vdW-DF3-opt1 run on ScRhGaAl4 (space group P4/mmm), indium substitutional on aluminum, sublattice concentration 1/16 finished: density of states within about 0.4 eV of the Fermi energy = 0.297 states/eV per atom
HISS run on ScMo2Al2In2 (space group Imm2) finished: bulk modulus K = 142 GPa
r²SCAN run on In7P5Sb2 (space group P1), neutral P-on-Sb antisite (site 1 of 2), 28-atom cell finished: average nearest-neighbor outward relaxation at the defect site = -0.193 Å, largest host-atom relaxation distance = 0.200 Å
PBEsol run on Sr2Ca2MgIn3 (space group R3m) finished: bulk modulus K = 32 GPa